Calculated properties

We ran r²SCAN on Ga on Si's site at the Frank partial of interstitial type in Si [Fd-3m] (Burgers vector 1/3⟨111⟩, line along ⟨110⟩, fault plane (111), core structure: 5/7 ring, with every atom fourfold, one defect per 15.4 Å of line) (remark: not checked against measurements) and found that its Fermi level above the bulk VBM at which the defect at the core changes between charge states 0 and -1 is 0.29 eV.
We ran r²SCAN on carbon on the gallium sublattice at the As-core 90° Shockley partial dislocation in gallium arsenide [No. 216] (Burgers vector 1/6⟨112⟩, line along ⟨110⟩, glide plane (111), core structure: glide set, with the double-period reconstruction, one defect per 16.0 Å of line) (remark: not checked against measurements; includes the potential of a charged line, which depends on the cell) and found that its Fermi level above the bulk VBM at which the defect at the core changes between charge states +1 and -1 is 0.25 eV and its Fermi level above the bulk VBM at which the defect at the core changes between charge states -1 and -3 is 0.52 eV.
We ran r²SCAN on nickel on the silicon sublattice at the Si core of a basal 90° Shockley partial in silicon carbide [No. 186] (4H polytype, Burgers vector 1/3⟨1-100⟩, line along ⟨11-20⟩, glide plane (0001), core structure: glide set, with the double-period reconstruction, one defect per 12.3 Å of line) (remark: not checked against measurements) and found that its Fermi level above the bulk VBM at which the defect at the core changes between charge states +1 and 0 is 0.65 eV, its Fermi level above the bulk VBM at which the defect at the core changes between charge states 0 and -1 is 1.37 eV, its Fermi level above the bulk VBM at which the defect in the bulk changes between charge states +1 and 0 is 0.33 eV, its Fermi level above the bulk VBM at which the defect in the bulk changes between charge states 0 and -1 is 0.77 eV and its Fermi level above the bulk VBM at which the defect in the bulk changes between charge states -1 and -2 is 2.13 eV.
When Si substituting for Ga at an a-type threading edge dislocation (TED) in gallium nitride [No. 186] (Burgers vector 1/3⟨11-20⟩, line along [0001], glide plane (1-100), core structure: 8 ring, one defect per 10.4 Å of line) is calculated with r²SCAN (remark: not checked against measurements), the Fermi level above the bulk VBM at which the defect at the core changes between charge states +1 and 0 is 1.61 eV and the Fermi level above the bulk VBM at which the defect at the core changes between charge states 0 and -1 is 1.75 eV.
We ran r²SCAN on Si substituting for Al at an a-type threading edge dislocation (TED) in aluminum nitride [No. 186] (Burgers vector 1/3⟨11-20⟩, line along [0001], glide plane (1-100), core structure: 4 ring, one defect per 10.0 Å of line) (remark: not checked against measurements) and found that its Fermi level above the bulk VBM at which the defect at the core changes between charge states +1 and 0 is 2.74 eV and its Fermi level above the bulk VBM at which the defect at the core changes between charge states 0 and -1 is 3.06 eV.